Calculated properties

[r2SCAN] anatase (TiO2), vanadium-on-titanium substitution, net spin 1 μB at charge 0 and 2 μB at charge -1 (remark: the host also self-traps holes; such energies were too low in their lab check): vertical emission energy if radiative (hole capture at charge -1) = 1.79 eV